At the ωB97M-V/SMD//B3LYP-D4 level, the aqueous cleavage of the Si-C bond of Si(OH)3-CH2OH (a cluster model of a low-k film, as made or after a plasma) by HF (3 further explicit waters, etchant at 1 mol/L, associative path) (remark: this method missed its lab check) shows a Gibbs free energy of activation ΔG‡ at 25 °C for the greatest climb from the reactants or any previously reached minimum of 152.7 kJ/mol, a log10 k (Eyring, per bond, k in s⁻¹, 25 °C, 1 M etchant) of -14.0 and a log_10 of the per-bond second-order Eyring rate constant (M⁻¹ s⁻¹) at 25 °C in the dilute limit of -14.0. At the r²SCAN+rVV10//rev-vdW-DF2 level, the reaction CH* → C* + H* on Si-terminated Mo5Si3(110) (remark: the same calculation in rev-vdW-DF2 missed its lab check) shows an activation energy (Ea) relative to the adsorbed reactant state of 1.59 eV. According to r²SCAN, the nearest metal to an H on metal at an O vacancy holding one H (charge +1) in a-InGaZnO (In:Ga:Zn = 5:1:6) (remark: such values missed their lab check; a learned potential made the glass; some sites include a lasting rearrangement of the glass) has a ⁶⁷Zn nuclear quadrupole coupling constant C_Q (mean absolute value, 4 sites with Zn in that position) of 16.9 MHz, a ⁶⁷Zn NMR quadrupolar coupling magnitude abs(C_Q), lowest of 4 Zn sites of 12.5 MHz, a maximum magnitude of the ⁶⁷Zn quadrupolar coupling constant C_Q over 4 sites where that atom is Zn of 20.4 MHz and a variability (1 SD) in the magnitude of the ⁶⁷Zn QCC (C_Q) across 4 Zn-occupied sites of 3.3 MHz. According to LDA, zb-AlN:Sc with Sc on 16.7% of cation sites (stress-free, one quasi-random Al40Sc8N48 cell) (remark: not checked against measurements) has a relative energy (wurtzite phase = 0) of 45.8 meV per formula unit. At the HSE06 on r²SCAN geometries level, a Ga atom (bonded to 5 O at 1.88 to 2.02 Å) in a-InGaZnO (In:Ga:Zn = 2:2:1) (defect-free, quenched sample 5) (remark: such values missed their lab check; a learned potential made the glass) shows a ⁷¹Ga quadrupole coupling constant (C_Q) of -11.1 MHz. At the r²SCAN ΔSCF on r²SCAN+rVV10 geometries level, an Al atom (bonded to O and 2 C, and to N of the surface) of intact adsorbed AlMe2(OiPr) on AlN(0001) surface with 3/4 of the topmost Al atoms terminated by NH2 and the remaining 1/4 by NH3 (coverage 1.00 per nm²) (remark: its lab check passed, but had no case like this; the slab has an unscreened polarization field; the slab's own field lowers the top's lines by roughly 0.55 eV against the substrate's; its calibration, in a metal, may not carry over) shows a binding energy Eb of the aluminum 2p3/2 level with respect to the vacuum level of the surface without adsorbates (calibrated to one measured line) of 76.72 eV. At the optB88-vdW//rev-vdW-DF2 level, the reaction (MeCp)* + O* → cyclo[C(CH2)CHCHCHCH]* + OH* on Pt(111) (remark: the same calculation in rev-vdW-DF2 missed its lab check; the barrier may be too low, as DFT didn't follow the whole path) shows an Ea relative to separately adsorbed reactants of 0.87 eV. According to HSE06 ΔSCF on r²SCAN+rVV10 geometries, an I atom (bonded to Hf; I-Hf 2.69 Å; one of 2 alike) of intact adsorbed HfI4 on a-SiO2 (4.1 OH/nm²) (coverage 0.69 per nm²) (remark: its lab check passed, but had no case like this; one small patch, and a learned potential made the glass; the surface is metastable, as it has a lower form) has a binding energy Eb of the iodine 3d5/2 level with respect to the vacuum level of the surface without adsorbates (calibrated to one measured line) of 624.75 eV.